Computed values

## NbSrO3(11-20) slab (R-3c, #167), d_slab = 8.5 Å
DFT (PBEsol) results
work function: 2.8 eV

## Ni2SrSi2N(100) slab (I4/mmm, #139), d_slab = 5.7 Å
vdW-DF2 results
work function: 4.0 eV

## InAu2Sb (P4/mmm), (110) surface, 11.2 Å film
HSE06 hybrid DFT results
remark: doubtful
work function: 4.4 eV

## Au4MnY(110) slab (P4/mmm, #123), d_slab = 7.5 Å
DFT (PBEsol) results
work function: 4.2 eV

## Zr4NbC4 (I4/m), (001) surface, 7.0 Å film
HSE06 hybrid DFT results
work function: 3.6 eV

## CoMnNbHf(110) slab (F-43m, #216), d_slab = 6.5 Å
TASK results
work function: 3.9 eV

## AgMgF4(001) slab (P2_1/c, #14), d_slab = 13.5 Å
TASK results
work function: 7.0 eV

## MnWTa2(110) slab (Fm-3m, #225), d_slab = 8.8 Å
DFT (PBEsol) results
work function: 4.8 eV